| Crystal | System | Functional | Remark | Result |
|---|---|---|---|---|
| amorphous Zr2Al2O7 | reaction Al-O + NH3 → Al-NH2 + H-O of one molecule with one Al-O bond, at one 1.79 Å bond picked for a low product, with the attacked Al bonded to 4 O, and the leaving O to 2 Al and 1 Zr at angles of 112° and 135° to the bond, at the transition state | r2SCAN+rVV10 | a learned potential made the glass; other bonds change too; the attacked bond doesn't fully break | d(Al–O) between the attacked and leaving atoms 1.88 Å; distance between the attacked Al and the N of the molecule 2.57 Å; separation of the migrating hydrogen from the molecule-derived nitrogen 1.50 Å; distance of the transferred hydrogen atom from the leaving oxygen atom 1.05 Å |
| a-Al3O3N | reaction Al-O + H2O → Al-OH + H-O of one molecule with one Al-O bond, at one 1.85 Å bond picked for a low transition state, with the attacked Al bonded to 4 O and 1 N, and the leaving O to 3 Al at angles of 132° and 139° to the bond, at the transition state | r2SCAN+rVV10 | a learned potential made the glass; other bonds change too; a higher saddle may lie on the way | d(Al–O) between the attacked and leaving atoms 2.27 Å; distance between the attacked Al and the O of the molecule 2.49 Å; separation of the migrating hydrogen from the molecule-derived oxygen 1.26 Å; distance of the transferred hydrogen atom from the leaving oxygen atom 1.14 Å |